* N vacancy near the Si3N4/polar-Al0.25Ga0.75N interfaces, 1.2 Å into the amorphous Si3N4 from interface 1, the metal face, (0001), of Al0.25Ga0.75N against Si3N4, at a site bonded to 1 Ga + 2 Si: TASK (remark: one site in one model; the same calculation in HSE06 missed its lab check) transition level above valence band of Al0.25Ga0.75N (+1/0) 2.59 eV
* an O vacancy near the interface of Al2O3 on Al0.25Ga0.75N(0001), 1.1 Å into the amorphous Al2O3 from interface 2, the N face, (000-1), of Al0.25Ga0.75N against Al2O3, at a site bonded to 3 Al: DFT-r2SCAN (remark: one site in one model; a nearby site is lower; a lower state of another sort isn't counted; the defect moves or rebonds away from this site; a lower structure may be missing; the same calculation in HSE06 missed its lab check) transition level above valence band of Al0.25Ga0.75N (+2/0) 1.08 eV